[optB86b-vdW] parallel bilayer of H-MoTe2 midway between AbA BcB and AbA CaC stacking, 4 GPa out-of-plane compression, bottom-to-top site notation, anions capitalized (remark: not checked against measurements; sensitive to the choice of valence shells): energy (enthalpy) difference with respect to the AbA BcB configuration = 59.71 meV per unit cell, vertical distance between the nearest atomic planes of adjacent layers = 3.183 angstrom
[r2SCAN] LiAg2Ge (Fm-3m) (remark: not checked against measurements; the phonons aren't converged): electron-phonon coupling constant λ = 0.533, transport EPC constant λ_tr = 0.531, logarithmically averaged phonon energy ħω_log = 7.71 meV
[r²SCAN+rVV10] Hf(OMe)4 adsorbed on bare Cu2O(111), molecularly adsorbed at 0.81 per nm²: Bader charge on the adsorbate (net, positive for electron loss) = 0.08 e, ΔE_vac on adsorption = -0.86 eV
[ωB97M-V//ωB97X-D3(BJ)] gas-phase dissociation GaMe2(SH)⁺ → GaMe2 + SH⁺ (remark: not checked against measurements): D(0 K) = 5.25 eV
[optB88-vdW//r²SCAN+rVV10] a-Al₂O₃ slab with 7.2 surface OH per nm², reaction OH* + OctPO3H2 → C8H18O3P* + H2O (OctPO3H2 = octylphosphonic acid), 2.22 nm² surface unit cell (remark: not checked against measurements; one patch of a glass that a learned potential made; other bonds change too; the path is probably at a poor site; the slab has a lower form): reaction energy before product desorption, relative to the separated reactants = -1.73 eV, reaction energy between isolated reactants and isolated products = -1.18 eV, by-product desorption energy = 0.55 eV
[r²SCAN+rVV10] pristine monoclinic HfO₂(-111), S atom (bonded to H and C, and to Hf of the surface; donating an H bond to O) of intact adsorbed EtSH, adsorbate coverage of 0.76 per nm² (remark: at best metastable, as a reacted form is lower): d_S-H = 1.38 angstrom, d_S-C = 1.83 angstrom, adsorbate–substrate bond distance d(S–Hf) = 2.78 angstrom, H···O distance as donor D in D–H···O = 1.84 angstrom, perpendicular height above the outermost heavy atom of the adsorbate-free substrate = 1.6 angstrom
[binary-encounter-Bethe (BEB) theory on Hartree-Fock orbitals with an ωB97M-V threshold] gaseous Sc(NH2)2, name: diamidoscandium (remark: not checked against measurements; Hartree-Fock's electronic state may differ from DFT's): peak electron-impact TICS = 9.69 Å², peak position of the electron-impact ionization cross section = 67 eV
[LAK + Boltzmann transport] Si-terminated fluorite NiSi2(111) roughened by a compact island of about half a monolayer of its own atoms, as-cut d_12 = 0.78 Å, second layer (Ni), 151 Å² surface cell (remark: the same calculation in r2SCAN missed its lab check on pure metals): fraction of drift momentum lost in surface scattering, 1 - p (0 if specular) = 0.729, (ρ_film − ρ_0)·t/2 for a thick film with two identical surfaces = 22.84 μΩ cm nm
[ωB97M-V/SMD//B3LYP-D4 with no outer waters] aqueous conversion of [Ta(O2)2(OH)3]²⁻ (distorted pentagonal bipyramidal, singlet, ligand bound by 4 O) to [Ta(HO2)(O2)(OH)4]²⁻ (pentagonal bipyramidal, singlet, ligand bound by 3 O, protonated at O), balanced by liquid water; ligand, in any protonation state: peroxide (remark: not checked against measurements): standard Gibbs energy change at 25 °C = 21.3 kJ mol⁻¹
[r²SCAN+rVV10] Ru(0001) with 1.0×10¹⁴ Cl/cm² on its terrace, etch step *RuCl + *Cl → RuCl2(g) (the Ru is an adatom, and takes Cl from the terrace), surface unit cell of 1.01 nm² (remark: the open-shell product is less sure): zero-point vibrational energy correction to the reaction energy, final state the separated products = -0.05 eV
[r²SCAN+rVV10] HfCl₄ adsorbed on the bare (111) facet of Rh, molecularly adsorbed at 1.01 per nm²: shortest bond from adsorbate Hf to surface Rh = 2.47 angstrom, shortest bond from adsorbate Cl to surface Rh = 2.41 angstrom, largest Δr(Hf–Cl) upon adsorption = 0.214 angstrom
[r²SCAN with HSE06 band edges] CaF₂ (Fm-3m), Si incorporated on the Ca sublattice (remark: such peaks were too low in GaN): free-to-bound emission peak (radiative hole capture, initial q = -1) = 5.41 eV
[r²SCAN-D4//ωB97X-D3(BJ)] gas-phase dissociative electron attachment e⁻ + SiH(OEt) → Si(OEt) + H⁻ (remark: not checked against measurements): thermodynamic threshold (T = 0 K) = 2.35 eV
[CCSD(T)//ωB97X-D3(BJ)] the gas-phase dissociative ionization e⁻ + CClBrI → CClBr⁺ + I + 2 e⁻ (remark: not checked against measurements): thermodynamic threshold (T = 0 K) = 10.61 eV
[HSE06] a Ga vacancy near the interface of Al2O3 on GaN(0001), 3.4 Å into the GaN from interface 1, the Ga face, (0001), of GaN against Al2O3, at a site bonded to 4 N (remark: one site in one model; this method missed its lab check): one third of the trace of the 14N hyperfine tensor A, atom with the most spin, charge state 0 = 10.7 MHz
[transition-state theory on rev-vdW-DF2//r²SCAN+rVV10] clean (110) surface of molybdenum, MoO2Cl2 adsorbed on a full inhibitor layer of hexamethyldisilazane (bound by SiMe3(NHSiMe3) → SiC3H10N* + SiC3H9*; 1.3 per nm²), 1.54 nm² surface unit cell (remark: not checked against measurements; the adsorbed precursor is ionized, so this holds only at about one per cell; with estimated vibrations): log10[k_des,mol (s⁻¹)] at 250 °C = 12.8
[r²SCAN-D4/SMD//B3LYP-D4] aqueous-phase H₂O₂ oxidation of the Si-H bond in Si(OH)₂F-H, stepwise oxidation mechanism, 3 additional explicit waters, etchant concentration 1 mol/L (remark: this method missed its lab check): effective activation Gibbs energy at 25 °C (maximum rise above the lowest preceding minimum, reactants included) = 60.5 kJ mol⁻¹, log10 k (Eyring, per bond, k in s⁻¹, 25 °C, 1 M etchant) = 2.2
[LC-ωPBE-D3(BJ)/SMD//B3LYP-D4] aqueous cleavage of the Ge-O bond of GeH2(SiH3)-OH (a cluster model of SiGe) by OH⁻, microsolvated by 3 extra waters, 1 mol/L etchant, associative route (remark: this method missed its lab check): free energy of the pre-reaction complex with respect to the isolated reactants at 25 °C = 16.5 kJ mol⁻¹, free energy of TS1 (Ge–O formation with H transfer) relative to the isolated reactants at 25 °C = 43.9 kJ mol⁻¹, Gibbs free energy change for forming the intermediate adduct from the separated reactants at 25 °C = 38.3 kJ mol⁻¹, ΔG(TS2, Ge–O cleavage + H transfer) vs. separated reactants at 25 °C = 42.9 kJ mol⁻¹, ΔG_PC relative to isolated reactants (T = 25 °C) = 19.8 kJ mol⁻¹
[PBEsol ΔSCF on r²SCAN geometries] InGaZnO₄ (P2/m), Si incorporated on the Ga sublattice paired with a vacancy on the Ga sublattice, Ga and Zn ordered in rows, charge -2, atom: Si with 4 O at 1.60 to 1.68 Å, part of the defect (remark: such values missed their lab check; the frozen core may make Si's shifts 10 to 20% too large): Si 2p binding energy minus that of silicon substituting for gallium in charge state +1 = -1.18 eV
[r²SCAN on HSE06 geometries] diamond cubic Si, Mg at a substitutional site, charge -1, spin 1/2, about C3v symmetry, nucleus: Si with 3 Si at 2.32 to 2.33 Å and 1 Mg at 2.66 Å, with the most spin: spin-up minus spin-down electron count in the atom's Voronoi cell = 0.354 electrons
[rev-vdW-DF2] adsorbed CH₃CH₂CHC on Co/Si-terminated CoSi₂(110): Bader charge on the adsorbate (net) = -1.24 e, ΔΦ upon adsorption (1 adsorbate per 1.21 nm²) = -0.47 eV, highest harmonic wavenumber of the adsorbate = 3014 cm-1
[scalar-relativistic PBE0] isolated neutral Kr–Te diatomic system, lowest-energy electronic solution found, vs. two non-interacting atoms (remark: not checked against measurements): potential energy of interaction with the atoms 3.5 Å apart = 0.044 eV, potential energy of interaction with the atoms 3.75 Å apart = 0.010 eV
[rev-vdW-DF2] an adlayer of atomic B on Ir(211), 1.09 nm² cell (remark: at best metastable in rev-vdW-DF2; lies above a mixture of thinner and denser layers in rev-vdW-DF2): surface work function at 7.3 adsorbates/nm² = 5.67 eV, adsorbate Bader charge, averaged over the adlayer, at 7.3 adsorbates/nm² = 0.21 e
[RPBE//rev-vdW-DF2] the reaction AlCpI* → AlI* + (Cp)* on Al-terminated γ-TiAl(110) (remark: this method puts whole depositions too far uphill): energy of reaction with all species adsorbed separately = 0.08 eV
[ωB97X-D3(BJ)] gaseous Ir(NH2)⁻, doublet, anion of: amidoiridium: Ir partial atomic charge (Hirshfeld) = -0.67 e, Hirshfeld charge on the NH2 ligand = -0.33 e, Hirshfeld spin on Ir = 1.00, Hirshfeld spin population of the amido group = -0.01
[ωB97M-V//r²SCAN+rVV10] GaCl₃ adsorption complex on Si₀.₅Ge₀.₅(100)-(2x1) at an hydrogen coverage of one atom per dimer atom, coverage 0.82 per nm², reacted: its Ga on 1 Ge, 1 of its Cl on 1 Si, inserted into a surface bond, and in the surface 1 Ge-Si bond opened (remark: not checked against measurements; one random arrangement of the alloy; counts from the monomer, though the vapour can be largely dimers; other products may be lower): energy change on reactive adsorption of the gas-phase molecule (negative if exothermic) = -0.98 eV
[RPBE//r²SCAN+rVV10] zinc-blende ZnS(110), with one H2S for each top Zn, a third of them split into SH and H, etch step *Zn + *SH + HBr(g) → *Zn-Br + H2S(g) (HBr turning SH into H2S), surface unit cell of 1.22 nm² (remark: not checked against measurements; a barrierless path may exist; the product is barely a minimum; the reference surface relaxed to a lower form; the saddle covers only part of the step): E_a,rev (from the adsorbed products) = 0.03 eV
[PBEsol] wurtzite GaN with 16.7% Zn and 16.7% Si on the cation sublattice, (0001) film, +2% biaxial strain, one Ga₃₂Zn₈Si₈N₄₈ SQS (remark: not checked against measurements): κ_⊥ (static, perpendicular to c, fixed strain) = 11.43, c-axis static dielectric constant, strain-clamped = 11.86
[a collision-limit estimate on PBE0-D3(BJ) with Lindemann falloff] gas-phase reaction N2O → N2 + O (remark: not checked against measurements; the products need a change of spin): log10 of an upper bound on the rate constant in s⁻¹ at 300 °C, in 100 Pa of N₂ = -8.5
[HSE06] HfZrO₄ (Pc), Cu incorporated on the Hf sublattice, ordered alloy, lowest-energy configuration for each charge state (remark: the supercell may bias an open shell's anisotropy; not checked against measurements): defect level E(-2/-3) − E_v, hydrostatic strain with ΔV/V₀ = -1.5% = 4.122 eV, defect level E(-2/-3) − E_v, hydrostatic strain with ΔV/V₀ = +1.5% = 3.844 eV, (-2/-3) charge transition level above the VBM at -2% biaxial strain in the (001) plane = 4.200 eV, (-2/-3) charge transition level above the VBM at +2% biaxial strain in the (001) plane = 3.758 eV, (-2/-3) charge transition level above the VBM at -1% strain under uniaxial stress along [100] = 3.992 eV, (-2/-3) charge transition level above the VBM at +1% strain under uniaxial stress along [100] = 3.966 eV
[r²SCAN+rVV10] densified vitreous SiO₂, one CH4 molecule, bottleneck geometry for a single cell: centre to nearest atom of the empty glass 2.04 Å, ring composition 10 Si and 10 O, shortest guest–glass separation H···O 2.18 Å (remark: the glass is a bond-switching model): jump length across the barrier = 4.5 angstrom, maximum displacement of any glass atom between the initial and final states of the hop = 0.5 angstrom, saddle-point energy of that single hop relative to its higher-energy endpoint (lower-precision settings) = 1.22 eV, E_m of that single hop from its lower-energy site (coarser settings) = 2.26 eV
[harmonic transition-state theory on rev-vdW-DF2] surface reaction BOC(CH₃)(CHC(CH₃)(O))(ads) → acac(ads) + B(ads) on Ni(111), acac: acetylacetonate (remark: this method missed its lab check on barriers): log10(k_1/s⁻¹), forward step, T = 200 °C = -5.4, log10(k_1/s⁻¹), forward step, T = 300 °C = -2.1, log10(k_1/s⁻¹), forward step, T = 400 °C = 0.2, log10 of the site-normalized backward rate constant in s⁻¹ at unit coverages, 300 °C = 7.4